Computed values

formula	symmetry	system	theory	remark	result
elementary step HCHO* → CH2* + O* on EtCp-covered Rh(111) (1.9 EtCp nm⁻²)	-	slab cell with a surface area of 1.57 nm²	RPBE//rev-vdW-DF2	the clean surface's cell may differ in width	transition-state destabilisation relative to the clean surface, both energies referenced to the gas (positive = less stable) -0.17 eV
zinc blende ZnO co-doped with 16.7% Li and 16.7% In on the cation sites	-	no applied stress, one SQS realization with cell contents Zn32Li8In8O48	r²SCAN+rVV10	not checked against measurements	relative energy with respect to the wurtzite phase 8.9 meV per formula unit
gas-phase ligand exchange between NiHCl and AlH3 to form NiH2 and AlH2Cl	-	-	ωB97X-D3(BJ)	a ground state's spin is unsure	ΔS_r(T = 298 K, P = 1 bar) 1.5 J/(mol K); change in zero-point energy on reaction -0.9 kJ/mol
zinc-blende ZnS(110), with one H2S for each top Zn, a third of them split into SH and H	-	loss peak (mostly the scissor of SH2 bonded to Zn) in the infrared difference spectrum (after less before, reacting groups only, field normal to the surface, 20 cm-1 line width) of the step S-H* + SiMe3(NMe2) → S-SiMe3* + HNMe2, 1.2 nm² cell	r²SCAN+rVV10	not checked against measurements; the product may have lower forms	decrease in IR intensity per cell (single-line equivalent, matched by peak height) 2.2 km/mol
a free-standing (001) film of 6 cation layers cut from monoclinic (P21/c) Hf0.5Zr0.5O2	-	Hf and Zr in alternate planes, 2×1 cell, bare, doped with 2 Gd for Hf and 1 O vacancy per 53 Å² cell, dopants in the outermost cation layer at the face with the lower vacuum level before doping	r²SCAN+rVV10	not checked against measurements	layer-resolved mean bond-vector change on doping, cation layer 1 from the higher-E_vac face of the pristine film 0.02 Å; layer-resolved mean bond-vector change on doping, cation layer 2 from the higher-E_vac face of the pristine film 0.02 Å; layer-resolved mean bond-vector change on doping, cation layer 3 from the higher-E_vac face of the pristine film 0.03 Å; layer-resolved mean bond-vector change on doping, cation layer 4 from the higher-E_vac face of the pristine film 0.07 Å; layer-resolved mean bond-vector change on doping, cation layer 5 from the higher-E_vac face of the pristine film 0.18 Å; layer-resolved mean bond-vector change on doping, cation layer 6 from the higher-E_vac face of the pristine film 0.68 Å
hexagonal La2O3	P-3m1	N on O's site next to interstitial H, charge -1, spin 1/2, on the O site with 6 La at a mean 2.73 Å, about C3v symmetry, nucleus: O with 4 La at 2.33 to 2.42 Å, 3.82 Å from the atom with the most spin, mean of 3 alike	HSE06 hybrid DFT	this charge is never the stable one	¹⁷O HFC principal value A_ii (lowest in magnitude) 1.58 MHz; ¹⁷O principal hyperfine coupling constant (middle by magnitude) 1.63 MHz; ¹⁷O A-tensor eigenvalue of largest magnitude -5.74 MHz; core contribution to the ¹⁷O Fermi contact term 1.58 MHz
Al substituted at the W position in non-crystalline W2N	-	mean of the per-site values	r2SCAN meta-GGA	not checked against measurements; a learned potential made the glass; some hops end in hardly any well; sites were chosen for an easy hop of the host's atom	activation energy offset from tungsten self-diffusion by vacancy hopping (migration energy difference minus vacancy binding energy) -0.84 eV
amorphous phase of In-Ga-Zn-O with 1:3:6 cation stoichiometry	-	Ga atom (bonded to 5 O; 3.43 Å from the defect) at interstitial H (charge +1; as a hydroxyl; nearest metals Zn at 2.4 Å, Zn at 2.4 Å, Zn at 2.5 Å, In at 2.8 Å and Ga at 2.8 Å)	r2SCAN meta-GGA	not checked against measurements; a learned potential made the glass; includes a lasting rearrangement of the glass; without the cell's charged background, about 0.2 eV higher per unit of positive charge; with the core hole its sign may differ	Ga 1s binding energy shift without final-state effects, relative to the Ga average in the defect-free film -0.17 eV; change in the atom's initial-state Ga 1s binding energy on introducing the defect 0.17 eV
4H-SiC	P63mc	point defect Ti_C, 4H, h-site C, charge +1, 1 unpaired electron, Ti relaxed away from the site, interstitial-plus-vacancy-like	PBEsol (partly with r²SCAN force constants) + T-matrix	not checked against measurements; the defect's scattering is probably a little low; a charged defect's resonance can depend on the cell's size; leaves out scattering by the defect's spin or reorientation; from a small supercell, whose images affect the defect strongly	lowest frequency of resonant phonon scattering, identified from phase shifts, sharp or broad 4.7 THz
gallium nitride (GaN)	P63mc	decohesion at a (10-10) layer of phosphorus atoms substituting for nitrogen, hexagonal wurtzite, phosphorus sheet concentration 1.51 atoms per nm² or 1 for every 4 primitive 2D cells, uncharged cell, split between atomic planes spaced 1.84 Å, each surface exposing both Ga and N	r2SCAN meta-GGA	not checked against measurements	change in relaxed work of separation per P atom (bulk-to-surface segregation energy, negative if embrittling) -2.18 eV; change in relaxed work of separation ΔW_sep/W_sep,0 relative to the pure crystal -14.2 %; relaxed W_sep (total for the two surfaces) 3.18 J/m2
gaseous GaCl2(AsH3)	-	name: (arsine)dichlorogallium	G0W0@ωB97X-D3(BJ)//ωB97X-D3(BJ)	not checked against measurements	ionisation energy of occupied level 13, counted from the highest, degenerate levels grouped 24.1 eV; ionisation energy of occupied level 14, counted from the highest, degenerate levels grouped 24.4 eV; ionisation energy of occupied level 15, counted from the highest, degenerate levels grouped 26.7 eV; ionisation energy of occupied level 16, counted from the highest, degenerate levels grouped 26.7 eV
monoclinic HfO2	-	point defect W_i, charge +4, atom: W with 7 O at 1.96 to 2.30 Å and 1 Hf at 2.51 Å, part of the defect	r2SCAN meta-GGA	the ground state's spin is unsure	ground-state partial charge on tungsten from Bader analysis 2.27 e
hexagonal GeO2	-	(S_O–Vac_O) defect complex, lowest-energy structure on the migration pathway	DD-r²SCAN	a rival form or path lies close; depends on the cell's size; not checked against measurements	ΔV_rel (q = +2, E_F = E_V) -7.6 Å^3; relaxation volume in charge state +2 with the Fermi level at the conduction band minimum 7.6 Å^3
orthorhombic PbZrO3	-	point defect Pt_i	DD-RSH-CAM	this charge state isn't settled	minimum Pt–O interatomic distance in charge state +5 2.02 Å; minimum Pt–O interatomic distance in charge state +4 2.02 Å; minimum Pt–O interatomic distance in charge state +3 2.01 Å; minimum Pt–O interatomic distance in charge state +2 2.02 Å; minimum Pt–O interatomic distance in charge state 0 2.03 Å; minimum Pt–O interatomic distance in charge state -2 2.24 Å
sinoite (Si2N2O)	-	(B_Si–O_N) defect complex, energetically preferred configuration in each charge state	HSEsol	not checked against measurements	ΔV_rel (q = +1, E_F = E_V) -8.5 Å^3; relaxation volume in charge state +1 with the Fermi level at the conduction band minimum 0.9 Å^3
balanced reaction 5 Mo(CO)6 + 9 SiH2Cl2 → Mo5Si3 + 6 SiHCl3 + 30 CO + 6 H2 (solid Mo5Si3, all other species gaseous)	-	-	CCSD(T) with measured sublimation enthalpies and rev-vdW-DF2's formation energy of the solid	-	ΔH_rxn(298 K) 8.73 eV
β-Si3N4	P63/m	substitutional vanadium on the Si site, charge -1, spin 1, about Cs symmetry, nucleus: Si with 4 N at 1.67 to 1.75 Å, 3.07 Å from the atom with the most spin, mean of 2 alike	PBEsol on HSE06 geometries	the isotropic part lacks core polarization	isotropic hyperfine constant a(²⁹Si) -12.8 MHz; silicon-29 dipolar hyperfine coupling constant (A∥ − A_iso)/2 -0.42 MHz
titanium aluminum carbide (Ti2AlC)	P63/mmc	Cl diffusing interstitially, along the fastest diffusion direction, in the (001) plane	r²SCAN+rVV10 + harmonic transition-state theory on rescaled r²SCAN geometries and vibrations	not checked against measurements; one saddle of the network is mostly a move of host atoms, with an assumed prefactor; a lower path may have been missed; most of the impurity would be trapped at vacancies, so a measured diffusivity would be lower	log10 of the diffusion coefficient in m²/s at 100 °C -21.2; log10 of the diffusion coefficient in m²/s at 400 °C -14.2; log10 of the diffusion coefficient in m²/s at 800 °C -11.0; Arrhenius activation energy E_a of diffusion at 400 °C 1.16 eV; log10 D_0 (D_0 in m²/s, T = 400 °C) -5.5
zinc-doped InSb (F-43m) with a dopant concentration of 4.5×10²⁰ atoms/cm³ (3.12% of the indium replaced)	-	ordered doping with neutral centers, lattice parameters constrained to undoped r2SCAN+rVV10 values, excluding spin-orbit coupling	TASK on r²SCAN geometries	not checked against measurements	Fermi level depth below the valence band maximum (undoped host, rigid-band approximation, same hole concentration) 0.210 eV; rigid-band DOS at E_F of the host at the same p-type carrier concentration 3.4e+21 per eV per cm³
gas-phase ligand exchange MgCp2 + Al(CH3)3 → Mg(CH3)Cp + Al(CH3)2Cp	-	-	collision-limit rate theory on ωB97M-V//ωB97X-D3(BJ)	not checked against measurements; no saddle was found, and the real rate may be far lower; one step's saddle wasn't found in DFT	decadic logarithm of an upper limit on the reaction rate constant in cm³ per molecule per second at 100 °C in the high-pressure limit -19.1; decadic logarithm of an upper limit on the reaction rate constant in cm³ per molecule per second at 200 °C in the high-pressure limit -16.8; decadic logarithm of an upper limit on the reaction rate constant in cm³ per molecule per second at 300 °C in the high-pressure limit -15.3; decadic logarithm of an upper limit on the reaction rate constant in cm³ per molecule per second at 400 °C in the high-pressure limit -14.3
F-terminated α-Al2O3(0001) (15.3 F/nm²)	-	ligand transfer F* + Al(CH3)3 → CH3* + AlF(CH3)2, which hands CH3 to a top Al atom (originally bonded to 3 O and 3 F; already with 2 CH3 in place of as many F), 1.37 nm² slab cell	RPBE//r²SCAN+rVV10	not checked against measurements	ΔE_ads before reaction (negative if bound) 0.27 eV
InAlP2	P-4m2	Ni on In's site	r2SCAN meta-GGA	-	minimum Ni–P interatomic distance in charge state -1 2.33 Å; nickel displacement from the lattice site in the -1 charge state 0.12 Å; minimum Ni–P interatomic distance in charge state -2 2.29 Å; nickel displacement from the lattice site in the -2 charge state 0.01 Å
hafnon (HfSiO4)	-	substitutional vanadium on the Hf site, spin-polarized, total moment 1 μB at charge state 0 and 2 μB at charge state -1	DD-r²SCAN	such values missed their lab check	FWHM at 0 K of the luminescence from hole capture by a centre of charge -1 0.53 eV
product complex of the gas-phase ligand exchange Sb(N(CH3)2)3 + Al(CH3)3 → Sb(N(CH3)2)2(CH3) + Al(N(CH3)2)(CH3)2	-	singlet state	ωB97X-D3(BJ)	-	scissile Sb–N bond distance 2.65 Å; antimony-nitrogen bond order from Mayer analysis for the bond that the reaction breaks 0.23; scissile Al–C bond distance 3.71 Å; aluminum-carbon bond order from Mayer analysis for the bond that the reaction breaks 0.03; r(Sb–C) for the bond made in the reaction 2.13 Å; Sb-C Mayer bond order (bond formed by the reaction) 1.10
indium gallium oxide (amorphous, 2 In per 1 Ga)	-	Ga atom (bonded to 4 O; 3.45 Å from the defect) at interstitial H (charge -1; as H on metal; nearest metals In at 1.8 Å, In at 1.8 Å, Ga at 3.0 Å, Ga at 3.1 Å and In at 3.3 Å)	HSE06 on r²SCAN geometries	such values missed their lab check; a learned potential made the glass; usually not the lowest form at this charge	⁷¹Ga quadrupolar coupling constant C_Q -15.0 MHz
inward diffusion of H at the stepped Ru(10-15) surface	-	1.0 H atoms/nm², from its most stable site up to 2.15 Å deep to that 2.15 to 4.3 Å deep	RPBE on rescaled rev-vdW-DF2 geometries	not checked against measurements; not the effective barrier, as the route passes a lower minimum that would trap the atom	transition-state energy relative to the initial state, excluding zero-point energy 0.52 eV
Mo	Im-3m	interstitial H at the ⟨100⟩ edge dislocation, Burgers vector ⟨100⟩, line along ⟨011⟩, glide plane (011), one defect per 8.9 Å of line	GGA-PBEsol	-	d_NN(H) at the dislocation core 1.94 Å; Löwdin charge on H at the dislocation core -0.17 e; distance from the dislocation core center to the most stable site 1.8 Å; excess Voronoi volume of its most stable site in the clean dislocation core 13.5 %
monoclinic ZrO2	P21/c	point defect Mo_Zr, charge 0, spin 1, about C1 symmetry, nucleus: O with 1 Mo at 2.16 Å and 3 Zr at 2.16 to 2.27 Å, 2.16 Å from the atom with the most spin	HSE06 hybrid DFT	-	¹⁷O HFC principal value A_ii (lowest in magnitude) -0.17 MHz; ¹⁷O principal hyperfine coupling constant (middle by magnitude) -3.64 MHz; ¹⁷O A-tensor eigenvalue of largest magnitude 4.21 MHz; core contribution to the ¹⁷O Fermi contact term 1.27 MHz
amorphous phase of In-Ga-Zn-O with 2:1:3 cation stoichiometry	-	Zn atom (bonded to 4 O; to 5 O without the defect; 3.98 Å from the defect) at an O vacancy holding two H (charge 0; as two H on metals; the missing O was bonded to 1 Ga and 3 Zn; nearest metals Zn at 1.9 Å, Zn at 2.0 Å, Zn at 2.5 Å, Ga at 3.2 Å and Zn at 3.3 Å)	r2SCAN meta-GGA	not checked against measurements; a learned potential made the glass; with the core hole its sign may differ	Zn 1s binding energy shift without final-state effects, relative to the Zn average in the defect-free film -0.10 eV; change in the atom's initial-state Zn 1s binding energy on introducing the defect 0.14 eV
hydroxylated rutile SnO2(110), with 4.7 terminal OH and 4.7 bridging OH per nm²	-	ordered monolayer of the silanetriol C18H40O3Si (O-H* + R-Si(OH)3 → O-Si(OH)2R* + H2O, R = octadecyl), 4.66 molecules per nm², 2 per cell	r²SCAN+rVV10 on rev-vdW-DF2 geometries	this kind of calculation missed its lab check; sensitive to the slab's thickness; such changes were mostly too negative; the silanes aren't cross-linked	coating-induced work function change Δφ from the vacuum level shift under flat-band conditions 0.12 eV
cubic Y2O3	Ia-3	F on O's site next to N on O's site, charge +1, spin 1/2, about C1 symmetry, nucleus: N with 4 Y at 2.31 to 2.48 Å, part of the defect and with the most spin	PBEsol on HSE06 geometries	-	a_iso(¹⁴N) 12.7 MHz; axial part b of the ¹⁴N hyperfine interaction (A∥ = a_iso + 2b) 32.0 MHz; quadrupolar coupling constant C_Q for nitrogen-14 5.86 MHz; local spin population from Voronoi analysis 0.777 electrons
zirconium silicate model compound SiF3-OZr(OH)3 undergoing neutral Si–O hydrolysis in aqueous medium	-	associative pathway in pure water, 3 extra explicit H2O	PBE0-D3(BJ)/SMD//B3LYP-D4	this method missed its lab check; the change with temperature is unreliable; the metal has fewer neighbors than in many solids, so may react far more easily than its film; the metal may hold too few waters; forms with a further bridge, which can be much lower, were left out	decadic logarithm of the Eyring–Polanyi rate per bond in s⁻¹ at 80 °C in neat water 5.6; decadic logarithm of the Eyring–Polanyi rate per bond in s⁻¹ at 160 °C in neat water 6.9